First-principles data

| crystal | space group | system | method | remark | result |
|---|---|---|---|---|---|
| ordered BaS0.2Se0.8 | Immm, No. 71 | (100) face, thickness t = 6.9 Å | PBEsol+D3(BJ) | doubtful: it includes the strain energy of another functional's geometry | surface energy 0.95 J/m2 |
| VNbTi2O8 | Immm, No. 71 | Zr_Ti center, sublattice concentration 1/8 | DFT-HSE06 | - | calculated gap between filled and empty levels 2.142 eV; net spin moment of the cell 8 μB; largest spin moment on one atom 1.619 μB |